Calculations on Rb2NpS2Cl2 in I4/mmm, #139 with r2SCAN+rVV10 yield an EFG tensor eigenvalue Vzz for Rb of -2.26 ×10²¹ V/m², an asymmetry parameter of the electric field gradient at Rb of 0.00, a magnitude of CQ(Rb) of 7.28 MHz, a Rb NQR frequency ν_NQR (highest line) of 3.64 MHz, an EFG tensor eigenvalue Vzz for S of 1.05 ×10²¹ V/m² and an asymmetry parameter of the electric field gradient at S of 0.02.